Computed values

formula; space group; case; method; remark; substitution energy [eV]
YRu2Ga2C; P4/mmm; Fe substituting for Ru, 1 in 8; GGA-PBEsol; -; 0.15
MgCd₅Se₄Te₂; P3m1, no. 156; phosphorus-for-selenium substitution (P_Se) (site 3 of 4), substitution level 1/12; PET-OMat-S (machine-learned potential); -; 1.53
Sn₃O₄; P2₁/c, no. 14; lutetium-for-tin substitution (Lu_Sn) (3-fold site), substitution level 1/12; r2SCAN+D3(BJ)-ATM; -; -2.49
3R-CuAlO₂; -; palladium-for-aluminum substitution (Pd_Al), substitution level 1/13; r²SCAN; -; 7.87
Co₃Si; P6₃/mmc, no. 194; ruthenium-for-silicon substitution (Ru_Si), substitution level 1/6; GGA-PBEsol; -; 1.92
Si₁₁C; Pmm2, no. 25; arsenic-for-silicon substitution (As_Si) (site 5 of 7), substitution level 1/44; vdW-DF-cx; doubtful: it includes the strain energy of another functional's geometry; 0.05
TiMo3Si2C6; P3m1; N substituting for C (site 5 of 6), 1 in 24; GAM; doubtful: it includes the strain energy of another functional's geometry; -1.16
Ba₄Ta₂O₉; P6₃/m, no. 176; rubidium-for-barium substitution (Rb_Ba) (site 3 of 3), substitution level 1/8; r2SCAN+D3(BJ); doubtful: it includes the strain energy of another functional's geometry; 4.45
Y₄CNSe₂; P2/m, no. 10; sulfur-for-nitrogen substitution (S_N), substitution level 1/4; HSE; -; -0.93
Ti2Ge; P4/nmm; Zr substituting for Ti (5-fold site), 1 in 16; MACE-MPA-0 (machine-learned potential); -; -0.24
NbS; P3m1; Pb substituting for Nb, 1 in 18; PET-OMAD-S (machine-learned potential); -; 3.65
Ni6AuIn4Bi; P-6m2; Pb substituting for In (site 2 of 3), 1 in 12; GGA-PBEsol; -; 0.41